Calculated properties

The (100) surface plane of TiCo₃ in I4/mmm (3.6 Å film) was studied in SevenNet-0 (machine-learned potential), where its surface energy σ equals 2.10 J m-2.
Within HSE, the (110) surface plane of InNiBi in F4̄3m (11.2 Å film) (remark: doubtful: it includes the strain energy of another functional's geometry) is found to have a surface energy σ of 0.58 J m-2.
Within r²SCAN+SOC, the (010) surface of Ba2ThCu2S5 in C2/m (6.1 Å film) (remark: doubtful: it includes the strain energy of another functional's geometry) is found to have a surface energy σ of 0.91 J m-2.
Within r²SCAN, the (001) surface plane of Pd₆Au₅In in Immm (6.2 Å film) is found to have a surface energy σ of 1.34 J m-2.
The (100) surface plane of TiW₂NbO₈ in Cmmm (10.1 Å film) was studied in r²SCAN, where its surface energy σ equals 1.28 J m-2.
The (112̄0) surface plane of KVSe₂ in P6₃/mmc (3.5 Å film) was studied in PBEsol+SOC (remark: doubtful: it includes the strain energy of another functional's geometry), where its surface energy σ equals 0.47 J m-2.
Within r²SCAN, the (101̄1) surface plane of RaSb₂O₆ in P3̄1m (11.0 Å film) (remark: doubtful: the cell isn't fully relaxed) is found to have a surface energy σ of 0.83 J m-2.
Within vdW-DF2, the (110) surface plane of V₂RhPd₂ in I4/mmm (7.6 Å film) (remark: doubtful: it includes the strain energy of another functional's geometry) is found to have a surface energy σ of 1.65 J m-2.
Within r²SCAN, the (10-10) surface of LaHfAs2 in R-3m (9.2 Å film) is found to have a surface energy σ of 1.52 J m-2.
The (110) surface plane of CaYPt₂ in Fm3̄m (7.3 Å film) was studied in r²SCAN, where its surface energy σ equals 1.03 J m-2.
The (11-20) surface of MgRh4Zn3 in R-3m (6.4 Å film) was studied in PET-MAD-S 1.6 (machine-learned potential), where its surface energy σ equals 1.80 J m-2.
Within HSE, the (010) surface plane of strontium metasilicate in Pna2₁ (22.5 Å film) is found to have a surface energy σ of 0.60 J m-2.
The (101) surface plane of Sr₂Sb₂Te in I4/mmm (4.2 Å film) was studied in SevenNet-l3i5 (machine-learned potential), where its surface energy σ equals 0.22 J m-2.
The (001) surface plane of Ti₅CN₄ in I4/mmm (10.6 Å film) was studied in r²SCAN, where its surface energy σ equals 1.58 J m-2.
Within WC, the (110) surface plane of Ru₂GeSi in Fm3̄m (8.4 Å film) (remark: doubtful: it includes the strain energy of another functional's geometry) is found to have a surface energy σ of 1.65 J m-2.
Within HSE, the (0001) surface of TaSn2 in P6222 (7.4 Å film) (remark: doubtful: it includes the strain energy of another functional's geometry) is found to have a surface energy σ of 1.46 J m-2.
The (010) surface plane of Ti₅Sb in Cmmm (6.5 Å film) was studied in PET-MAD-S 1.6 (machine-learned potential), where its surface energy σ equals 2.33 J m-2.
Within HSE, the (010) surface plane of Sc₂Zr₂O₇ in C2/m (8.9 Å film) is found to have a surface energy σ of 1.07 J m-2.
The (001) surface of Ru2O5 in C2/m (9.7 Å film) was studied in MACE-MPA-0 (machine-learned potential), where its surface energy σ equals 0.20 J m-2.
The (010) surface plane of In₂AlSb₃ in Cm (11.5 Å film) was studied in GGA-PBEsol, where its surface energy σ equals 0.39 J m-2.
Within r²SCAN, the (100) surface plane of TaMo in C2/m (15.9 Å film) is found to have a surface energy σ of 3.11 J m-2.
The (010) surface plane of CdZn₃S₄ in Cm (7.7 Å film) was studied in GAM (remark: doubtful: it includes the strain energy of another functional's geometry), where its surface energy σ equals 0.33 J m-2.
Within MACE-MPA-0 (machine-learned potential), the (101) surface plane of Ti₄GeSi in P4/mcc (3.9 Å film) is found to have a surface energy σ of 1.80 J m-2.
Within HSE, the (100) surface plane of HfTa₄Si₃ in I4/mcm (10.0 Å film) (remark: doubtful: it includes the strain energy of another functional's geometry) is found to have a surface energy σ of 2.68 J m-2.
Within HSE, the (110) surface plane of Hf₄MoPd in P4/mmm (7.0 Å film) (remark: doubtful: it includes the strain energy of another functional's geometry) is found to have a surface energy σ of 1.81 J m-2.
Within r²SCAN, the (110) surface plane of CrPd₈ in I4/mmm (11.6 Å film) (remark: not the ground state) is found to have a surface energy σ of 1.65 J m-2.
Within r²SCAN, the (101) surface of Hf5PtZn4 in P4/mmm (9.7 Å film) is found to have a surface energy σ of 2.00 J m-2.
The (010) surface plane of Y₂ScZr₃N₆ in C2/m (14.7 Å film) was studied in BEEF-vdW (remark: doubtful: it includes the strain energy of another functional's geometry), where its surface energy σ equals 2.33 J m-2.
Within N12, the (010) surface plane of V₅Ru₆Si in Cmmm (6.3 Å film) (remark: doubtful: it includes the strain energy of another functional's geometry) is found to have a surface energy σ of 2.77 J m-2.
Within HISS, the (112̄0) surface plane of YAgAl₄Ge₂ in R3̄m (4.2 Å film) (remark: doubtful: it includes the strain energy of another functional's geometry) is found to have a surface energy σ of 1.03 J m-2.
The (010) surface of HfGeO4 in Cmmm (6.6 Å film) was studied in MACE-MPA-0 (machine-learned potential), where its surface energy σ equals 0.81 J m-2.
Within PET-MAD-S 1.6 (machine-learned potential), the (101) surface plane of Mg₃Zr₄ in I4/mmm (9.1 Å film) is found to have a surface energy σ of 1.47 J m-2.